Simulation summary

LAK gives Hg1 Te2 Zn1 in P3m1 (P3m1 ordering, 17% unlike pairs) (remark: doubtful: it includes the strain energy of another functional's geometry) a ΔHf of -0.29 eV atom⁻¹.

PBE gives Ge1 Si1 Sn3 in R3m a ΔHf of 0.09 eV atom⁻¹.

PBE+D3(BJ) gives In1 S3 Tl1 in R3m a ΔHf of -0.41 eV atom⁻¹.

LDA predicts that Se2 Ta1 Te2 W1 in P-6m2 (remark: doubtful: it includes the strain energy of another functional's geometry) has a ΔHf of -0.46 eV atom⁻¹.